Calculated properties

Q: What does r2SCAN give for Mg₄Na (I4/mmm)?
A: The net magnetization is 0.00 μ_B/atom.

Q: What does r2SCAN+rVV10 give for Ni₂Sb₂Te₅ (P3̄m1)?
A: The density ρ is 7.26 g/cm^3, the ΔE vs. competing phases is 61 meV atom⁻¹, the cohesion energy is 3.25 eV/atom and the total density of states (TDOS) at E_F is 0.43 per eV per atom.